DFT results

With r²SCAN, we obtain for RhNiSrSb₂ (space group P4/nmm) an electrons per atom (filled shells, Sb 5p) of 3.7 and a band centre from the Fermi level (filled shells, Sb 5p) of -3.57 eV.